Computed values

Crystal & Case & Theory & Remark & Result \\
\hline
silanol-terminated SiO2(101) in the α-cristobalite structure, α_OH = 4.9 OH/nm² (single silanols only) & reaction O-Ni(EtCp)* + H2O → O-Ni(OH)* + EtCpH (co-reactant's ligand exchange; following O-H* + Ni(EtCp)2 → O-Ni(EtCp)* + EtCpH; the grafted Ni is bonded to one O and one OH of the surface), 1.63 nm² cell & HSE06-D3(BJ)//r²SCAN+rVV10 & not checked against measurements & adsorption energy before reaction (negative if bound) -0.79 eV; reaction energy ΔE, separated reactants → separated products 0.83 eV; energy change from separated reactants to products still adsorbed on the surface 0.05 eV; desorption energy of the gaseous product 0.78 eV \\
H-terminated Si(100)-(2×1) with one H per dimer atom & reaction Si-H* + SiH2(NEt2)2 → Si-NEt2* + SiH3(NEt2) (ligand's swap with surface hydrogen), 1.18 nm² cell & RPBE//r²SCAN+rVV10 & not checked against measurements & reactant adsorption energy (negative if bound) 0.50 eV; overall reaction energy ΔE (isolated reactants → isolated products) 0.54 eV; relative energy of the adsorbed product state before desorption (separated reactants = 0) 0.79 eV; desorption energy of the gas-phase product -0.25 eV \\